Calculated properties

r2SCAN meta-GGA predicts that ScMgPd (space group P-62m) has a magnitude of CQ(Mg) of 1.72 MHz and a highest ν_NQR(Mg) of 0.471 MHz.
r2SCAN meta-GGA predicts that SrBi2ZrO6 (space group R3) has a conduction-band effective mass of 1.00 m0.
r2SCAN meta-GGA gives Co4ScB4 (space group P42/nmc) a highest spin moment in any atom-centred sphere of 0.59 μB.
r2SCAN+U predicts that Cu2AgRb3F9 (space group P-1) has a net spin moment of 0.00 μB per atom.
r2SCAN meta-GGA gives BaPt4Ge12 (space group Im-3) a barium 5p occupation number per atom of 5.9, a DOS-weighted average of E − EF over occupied Ba 5p states of -13.19 eV, a platinum 5d occupation number per atom of 8.9, a DOS-weighted average of E − EF over occupied Pt 5d states of -3.72 eV, a germanium 4s occupation number per atom of 1.5 and a DOS-weighted average of E − EF over occupied Ge 4s states of -8.12 eV.
r2SCAN+U predicts that CoBiTlF6 (space group P3) has an in-plane (ab) electron effective mass of 13 m0 and an electron effective mass along c of 22 m0.
r2SCAN meta-GGA gives Ga3CuTi2 (space group Cm) a heat of formation of -0.41 eV/atom.
r2SCAN meta-GGA gives ZrY3S6 (space group R-3) an Y 4d projected DOS at the Fermi level (states/eV per Y atom) of 0.074, a Zr 4d projected DOS at the Fermi level (states/eV per Zr atom) of 0.54 and a S 3p projected DOS at the Fermi level (states/eV per S atom) of 0.018.
r2SCAN meta-GGA predicts that PdRh2W (space group Pmmn) has a plasma frequency ωp of 3.75 eV, a Fermi velocity vF (rms) of 3.35 ×10⁵ m/s, a λ × ρ0 of 13.1 ×10⁻¹⁶ Ω m², a ħω_p,min of 3.08 eV, a max. plasma freq. of 4.33 eV and a product of resistivity and electron mean free path along the most favourable axis of 10.1 ×10⁻¹⁶ Ω m².
r2SCAN meta-GGA predicts that Ga2IrLa6 (space group Amm2) has a small-sphere absorption in water over the 400–700 nm range of 17 μm²/μm³ and a small-sphere absorption in water over the 700–1350 nm range of 4.6 μm²/μm³.
r2SCAN meta-GGA gives Cr5Se8 (space group P-3m1) a net spin moment of 0.62 μB per atom.
r2SCAN meta-GGA gives Mo2Pd3 (space group I4/mmm) a volume of 15.0 A^3/atom.
r2SCAN meta-GGA gives PtRh3B2 (space group Pm) a spectral extent of optical hyperbolicity of 0.00 eV and an average interband contribution to Im(ε) in the 800–2500 nm range of 43.
HSE06 hybrid DFT gives Pt3As2 (space group C2/c) a computed E_gap of 0.00 eV.
r2SCAN meta-GGA gives Pt5Y2B (space group Cm) an interband imaginary permittivity ε″ at 3 eV of 12 and an interband imaginary permittivity ε″ at 5 eV of 8.8.
r2SCAN+rVV10 gives UCu2Tl2Se4 (space group C2/m) a heat of formation of -0.79 eV/atom.
r2SCAN meta-GGA predicts that YSi3 (space group I4/mmm) has a wavelength of the reflectance dip of 490 nm and a reflectance R(λ_dip) of 60 %.
r2SCAN meta-GGA gives InTi3N (space group Cmcm) a plasma frequency ωp of 3.11 eV, a Fermi velocity vF (rms) of 2.90 ×10⁵ m/s, a λ × ρ0 of 15.4 ×10⁻¹⁶ Ω m², a ħω_p,min of 2.27 eV, a max. plasma freq. of 4.15 eV and a product of resistivity and electron mean free path along the most favourable axis of 8.68 ×10⁻¹⁶ Ω m².
r2SCAN+rVV10 predicts that MgCuRbTe2 (space group Cmme) has a me* (DOS) of 0.59 m0, an effective density of states in the conduction band at room temperature of 1.1e+19 per cm³, a ΔE to next CB of 0.35 eV, an effective hole mass of 1.8 m0, a density of states effective mass of holes of 2.5 m0 and a hole effective density of states (Nv) at room temperature of 9.9e+19 per cm³.
r2SCAN+rVV10 gives Sc2BiK3Se6 (space group C2/m) a potassium 3p occupation number per atom of 6.0, a VBM-referenced center of mass of the occupied K 3p partial DOS of -13.42 eV, a bismuth 6s occupation number per atom of 2.0, a VBM-referenced center of mass of the occupied Bi 6s partial DOS of -9.78 eV, a bismuth 6p occupation number per atom of 2.2 and a scandium 3d occupation number per atom of 1.6.
r2SCAN meta-GGA predicts that SnNi14Nb (space group P4/mmm) has a computed E_gap of 0.00 eV.
r2SCAN shifted to the HSE06 gap gives SnPbCa2S4 (space group P2/m) a computed E_onset − Eg of 0.51 eV, a direct absorption onset at α = 10 μm⁻¹ of 3.27 eV, a direct optical absorption coefficient α at λ = 589 nm of 0.24 per μm and an ideal PCE at 0.5 μm absorber thickness (direct transitions only) of 12.6 %.
r2SCAN+rVV10 predicts that C17H16N2 (space group I41) has a ΔE(VB1–VB2) of 0.00 eV.
r2SCAN+U predicts that MnScO3 (space group P63cm) has a conduction-band effective mass of 1.20 m0.